According to DFT-r2SCAN, Ru3CdSiGe (I4/mmm, No. 139) (using the Ru3ZnSiGe cell parameters) (remark: without LO-TO splitting) has a top optical phonon of 377 cm-1. According to PET-MAD-S 1.6 (machine-learned potential), ordered MgSnP1.5As0.5 (C2, No. 5) (+0.75% (001) biaxial strain) (remark: without LO-TO splitting) has a top optical phonon of 345 cm-1. According to PET-OMAD-S (machine-learned potential), Sn5S2Se3 (R-3m) (on the lattice of Pb5S2Se3) (remark: without LO-TO splitting) has a top optical phonon of 190 cm-1. At the DFT-HSE06 level, Sc2SbAsO6 (R3m, No. 160) ((10-10) plane strained biaxially by +1.6%, remaining dimensions unchanged) (remark: without LO-TO splitting) shows a top optical phonon of 753 cm-1.